Simulation summary

crystal & symmetry & theory & lowest Γ-point phonon frequency excluding acoustic modes (imaginary reported as negative) [cm^-1] \\
\hline
OsNaCsO4 & No. 82 & HISS+SOC & 69.69 \\